Calculated properties

According to r2SCAN+D4, BiSbSe3 in R3m has a cell volume per atom of 28.3 Å3/atom. At the Stillinger-Weber (force field) level, CdZn3S2Se2 in R3m (+2.4% equibiaxial strain in (11-20)) shows an energy difference ΔE with respect to the unstrained lattice of 10.03 meV/atom and a mean in-plane stress (negative in compression) of 2.890 GPa.